Simulation summary

Cd replacing Sn (Cd_Sn) (9-fold site) in orthorhombic Ba₃In₂Sn₃ [Cmcm] (dopant: Cd, 8.33%) was studied in GGA-PBEsol, where its density of states within about 0.4 eV of the Fermi level equals 0.453 states/eV per atom.
Within GGA-PBEsol, a neutral Au-site vacancy (V_Au) (site 3 of 3) in tetragonal Ba₂Au₄Ga₃Sn [P4̄m2] (calculated in a cell of 30 atoms) is found to have a density of states within about 0.4 eV of the Fermi level of 0.522 states/eV per atom.
Within GGA-PBEsol, a neutral Hf-on-Cr antisite defect (Hf_Cr) (site 1 of 3) in trigonal CrHfCN [P3m1] (calculated in a cell of 48 atoms) is found to have a density of states within about 0.4 eV of the Fermi level of 0.464 states/eV per atom, a spin polarisation near the Fermi level of 46.72 %, a net spin moment of the cell of 23.67 μB and a largest spin moment on one atom of 1.986 μB.
As substituting for S (site 3 of 6) in Ge3Bi2S6 [Cm] (1 in 18) was studied in HSE, where its density of states within about 0.4 eV of the Fermi level equals 0.128 states/eV per atom.
tetragonal PdGa₄Al [I4/mcm] was studied in GGA-PBEsol (remark: doubtful), where its density of states within about 0.4 eV of the Fermi level equals 0.263 states/eV per atom.
Within r²SCAN+D3(BJ), Hf2NbS3Te3 [P3m1] is found to have a density of states within about 0.4 eV of the Fermi level of 0.402 states/eV per atom.
Within vdW-DF2, tetragonal MnAgAl₂ [P4/mmm] is found to have a density of states within about 0.4 eV of the Fermi level of 0.492 states/eV per atom, a spin polarisation near the Fermi level of -19.19 % and a largest spin moment on one atom of 2.124 μB.
Within HSE, Bi substituting for Ge (site 1 of 2) in IrPd3Ge2Si2 [Pm] (1 in 8) is found to have a density of states within about 0.4 eV of the Fermi level of 0.211 states/eV per atom.
S replacing N (S_N) (site 3 of 4) in trigonal Ga₃Al₃N₄P₂ [P3m1] (substituted fraction x = 1/12) was studied in optPBE-vdW, where its density of states within about 0.4 eV of the Fermi level equals 0.119 states/eV per atom.
Ge substituting for Si (5-fold site) in CaZrFe4Si4 [P4/mmm] (1 in 16) was studied in r²SCAN (remark: doubtful: it relaxed to a cell whose proportions differ from the given one's by over 8%), where its density of states within about 0.4 eV of the Fermi level equals 0.452 states/eV per atom, its spin polarisation near the Fermi level equals -8.66 %, its net spin moment of the cell equals 39.52 μB and its largest spin moment on one atom equals 2.602 μB.
Within r²SCAN, a neutral Mg-site vacancy (V_Mg) in cubic MgSc₂In [Fm3̄m] (calculated in a cell of 32 atoms) is found to have a density of states within about 0.4 eV of the Fermi level of 0.791 states/eV per atom.
Within mBEEF, Hf replacing U (Hf_U) in cubic USi₃ [Pm3̄m] (dopant: Hf, 25%) is found to have a density of states within about 0.4 eV of the Fermi level of 0.670 states/eV per atom.
Within r²SCAN, hexagonal YPdZn [P6̄2m] is found to have a density of states within about 0.4 eV of the Fermi level of 0.627 states/eV per atom.
La2Y2Ge2O [I4/mmm] was studied in GGA-PBEsol, where its density of states within about 0.4 eV of the Fermi level equals 0.759 states/eV per atom.
Ge substituting for Al in V6AlSn [Pm-3] (1 in 4) was studied in SOGGA, where its density of states within about 0.4 eV of the Fermi level equals 1.388 states/eV per atom, its spin polarisation near the Fermi level equals -5.00 %, its net spin moment of the cell equals 3.512 μB and its largest spin moment on one atom equals 0.126 μB.
Al substituting for Si in TiNi2Si2 [I4/mmm] (10% Al) was studied in r²SCAN, where its density of states within about 0.4 eV of the Fermi level equals 0.674 states/eV per atom.
cubic Hf₃UN₄ [Pm3̄m] was studied in r²SCAN, where its density of states within about 0.4 eV of the Fermi level equals 0.544 states/eV per atom, its shear modulus (Hill average) equals 165.7 GPa, its Young's modulus (Hill average) equals 413.1 GPa, its highest zone-centre vibration of the computed cell equals 493.6 cm⁻¹, its energy of mixing from UN and HfN in the Fm-3m structure equals 28.61 meV/atom and its Poisson's ratio (Hill average) equals 0.247.
Within GGA-PBEsol, orthorhombic Cd₃SnS₂TeSe [Pmm2] is found to have a density of states within about 0.4 eV of the Fermi level of 0.154 states/eV per atom and an energy of mixing from Cd3SnS2Se2 and Cd3SnS2Te2 in the Pmm2 structure of 6.467 meV/atom.
Within HSE, YScIr6B [F-43m] is found to have a density of states within about 0.4 eV of the Fermi level of 0.338 states/eV per atom, a shear modulus (Hill average) of 146.9 GPa, a Young's modulus (Hill average) of 371.4 GPa, a highest zone-centre vibration of the computed cell of 651.7 cm⁻¹, an energy of mixing from Sc2Ir6B and Y2Ir6B in the Fm-3m structure of 11.50 meV/atom and a Poisson's ratio (Hill average) of 0.264.
rhombohedral Ca₂Pd₆Si [R3̄m] was studied in HSE12, where its density of states within about 0.4 eV of the Fermi level equals 0.198 states/eV per atom.
monoclinic TiMo₃Al₁₂ [Cm] was studied in r²SCAN+SOC (remark: doubtful: the average over energy may be far from the value at the Fermi level itself, and can even change the other way), where its density of states within about 0.4 eV of the Fermi level equals 0.361 states/eV per atom.
BaBi2As [C2/m] was studied in LDA, where its density of states within about 0.4 eV of the Fermi level equals 0.288 states/eV per atom.
A neutral Hf-site vacancy (V_Hf) (site 1 of 2) in rhombohedral Hf₂Nb₂TiC₅ [R3m] (calculated in a cell of 40 atoms) was studied in HISS, where its density of states within about 0.4 eV of the Fermi level equals 0.172 states/eV per atom.
Within MVS, a neutral Ge-on-Si antisite (site 2 of 4) in Si4GeSn3 [P3m1] (32-atom cell) is found to have a density of states within about 0.4 eV of the Fermi level of 0.037 states/eV per atom.
Within r²SCAN, a neutral Hf-on-Sc antisite defect (Hf_Sc) in monoclinic ScHf₂ZrN₄ [P2/m] (calculated in a cell of 32 atoms) is found to have a density of states within about 0.4 eV of the Fermi level of 0.284 states/eV per atom.
A neutral Hf-on-Ti antisite in a sheet of Hf2TiSe6 (36-atom cell) was studied in GGA-PBEsol, where its density of states within about 0.4 eV of the Fermi level equals 0.248 states/eV per atom.
Pd substituting for Ru (site 7 of 9) in Ru9Ir7 [P3m1] (11.1% Pd) was studied in r²SCAN, where its density of states within about 0.4 eV of the Fermi level equals 0.941 states/eV per atom.
orthorhombic CuNi₃O₄ [Fmmm] was studied in rev-vdW-DF2, where its density of states within about 0.4 eV of the Fermi level equals 0.502 states/eV per atom.
Y4BS3 [Cmmm] was studied in WC, where its density of states within about 0.4 eV of the Fermi level equals 0.304 states/eV per atom.
Within GGA-PBEsol, a neutral Sb-on-S antisite defect (Sb_S) in monoclinic Sc₄Sb₂PS [P2/m] (calculated in a cell of 32 atoms) is found to have a density of states within about 0.4 eV of the Fermi level of 0.347 states/eV per atom.
Within r²SCAN, a neutral Pt-site vacancy (V_Pt) in cubic IrPtSi [F4̄3m] (calculated in a cell of 48 atoms) is found to have a density of states within about 0.4 eV of the Fermi level of 0.341 states/eV per atom.
Within HSE, Zr replacing Hf (Zr_Hf) in orthorhombic Hf₂VRh₅ [Pbam] (substituted fraction x = 1/8) is found to have a density of states within about 0.4 eV of the Fermi level of 0.439 states/eV per atom.